Computed values

| Crystal | Space group | Theory | Magnetization M [Bohr magnetons per atom] |
|---|---|---|---|
| B₂NZr₂ | R3̄m | r²SCAN | 0.0 |
| Bi₇Sr | Pm3̄m | r²SCAN | 0.0 |
| LiSi₈ | P4̄3m | r²SCAN | 0.0 |
| CaNPt | P6̄m2 | r2SCAN+rVV10 | 0.0 |
| BaCdIn₃ | I4̄m2 | r²SCAN | 0.0 |
| Li₂O₃Te | C2/c | r2SCAN+rVV10 | 0.0 |
| ScNbGe | P4/nmm | r²SCAN | 0.2 |
| N₃Nb₂V | P6̄m2 | r²SCAN | 0.0 |
| BaGe₄Sn | P6/mmm | r²SCAN | 0.0 |
| CoGeHZr | P4/nmm | r²SCAN | 0.0 |
| Na5O2 | R-3m | r2SCAN+rVV10 | 0.0 |
| Rb2Ni3S4 | Fmmm | r²SCAN | 0.0 |
| Mo₂PoSe₄ | P3̄m1 | r2SCAN+rVV10 | 0.0 |
| Rb6SeI | Amm2 | r²SCAN | 0.0 |
| ScTi2AlC | P4/mbm | r2SCAN+rVV10 | 0.0 |
| CdNSc₃ | Pm3̄m | PBE | 0.0 |
| CsNa₄PbSb | R3m | r²SCAN | 0.0 |
| CY₂ | Fd3̄m | r2SCAN+rVV10 | 0.2 |
| 211 MAX phase AlCZr₂ | - | PBE | 0.0 |
| AgO₃P | P2₁/c | r²SCAN | 0.0 |
| MgAlSi | Pnma | PBE | 0.0 |
| ordered Hg₀.₂₅Zn₀.₇₅Te | P4̄3m | r2SCAN+rVV10 | 0.0 |
| Nb₃Re | P4/mmm | r²SCAN | 0.0 |
| BiRh₂Sb | P6̄m2 | r²SCAN | 0.0 |